an extra N atom in amorphous Ru37Ta37N26, in one cell, at the highest saddle of the easiest endless path, with nearby atoms Ta 2.00, Ru 2.08, Ru 2.08, Ta 2.32, Ta 2.35 Å away, without zero-point energy by RPBE on rescaled r2SCAN geometries (remark: not checked against measurements; exchange with the host's own atoms wasn't searched, and may be easier; for H in metallic glasses such barriers are mostly above the measured ones; a learned potential made the glass) => energy barrier to permeation per permeating atom measured from gas-phase N2 1.34 eV, Ea for diffusion 2.11 eV